We ran PBEsol on ErYInCd [No. 216] and found that its ρ is 7.892 g/cm^3, its ⟨d_NN⟩ is 3.209 Å, its unit-cell edge length a is 7.410 Å and its average nearest-neighbor distance at the 8-coordinate In site is 3.209 Å.
We ran RPBE on zinc-blende InP (+2.4% (001) biaxial strain) and found that its hole effective mass (harmonic mean over directions) is 0.111 mₑ. Experiment gives unstrained InP (F-43m) a hole mass of 0.56 m_e (300 K).
We ran MACE-MPA-0+D3(BJ) (machine-learned potential) on CSi3O8 [No. 156] and found that its atomic volume is 15.2 Å³ per atom.
We ran MACE-MPA-0 (machine-learned potential) on Ni6InAs [No. 123] and found that its VRH shear modulus G is 68.23 GPa, its VRH-averaged elastic modulus E is 181.1 GPa, its c11 is 232.1 GPa, its c12 is 141.1 GPa, its c13 is 144.4 GPa and its c33 is 244.9 GPa.